First-principles data

| formula | system | functional | remark | result |
|---|---|---|---|---|
| Al_Si at the NiSi2(111)/3C-SiC(111) coincidence interface with Si termination on both sides | Γ = 1/1.13 atoms/nm², 9:13 interface supercell, twisted by 13.9°, SiC lattice strained 2.9% and 2.9% | GGA-PBEsol | not checked against measurements; an idealized interface, with no sites tried inside the SiC | lowest segregation energy, referenced to a substitutional site in bulk NiSi2 (negative values favour segregation) 0.13 eV |
| As substitution for Si at the Si-terminated NiSi2(111) ∥ N-terminated TiN(111) CSL interface | solute occupying an Si site 2.0 Å from the interface plane, one per 0.88 nm², surface cells matched 7:12, rotated by 10.9°, TiN strained -2.8% and -2.8% | r2SCAN meta-GGA | not checked against measurements; an idealized interface, with no sites tried inside the TiN | solute segregation energy, referenced to a substitutional site in bulk NiSi2 (negative values favour segregation) -0.39 eV |
| Cl replacing Ni at the coincident-site interface formed by Si-terminated NiSi2(111) and Ta-terminated WC-type TaN(0001) | solute occupying an Ni site 0.6 Å from the interface plane, one per 0.88 nm², surface cells matched 7:12, rotated by 10.9°, TaN strained -1% and -1% | r2SCAN meta-GGA | not checked against measurements; an idealized interface, with no sites tried inside the TaN; the solute relaxes over 1 Å off that site | solute segregation energy, referenced to a substitutional site in bulk NiSi2 (negative values favour segregation) -1.64 eV |